First-principles data

Crystal & Space group & Case & Functional & Remark & Result \\
\hline
AlN & - & Zr-on-Al substitution, charge 0, spin 1/2, about Cs symmetry, nucleus: Al with 4 N at 1.85 to 1.90 Å, 3.2 Å from the atom with the most spin, mean of 2 alike & HSE06 hybrid DFT & the sign means little, as η is near 1 & ²⁷Al C$_Q$ 2.25 MHz; nuclear quadrupole coupling asymmetry η 0.97 \\
α-Al$_2$O$_3$ & R$\bar{3}$c & complex of a Si-on-Al substitution and an Y-on-Al substitution, charge 0, spin 1/2, about C3 symmetry, nucleus: Al with 6 O at 1.79 to 2.00 Å, 3.76 Å from the atom with the most spin, mean of 3 alike & DD-PBE0 on HSE06 geometries & this charge is never the stable one & ²⁷Al C$_Q$ -5.56 MHz; ∫(ρ↑ − ρ↓) dV over the atom's Voronoi cell 0.003 electrons \\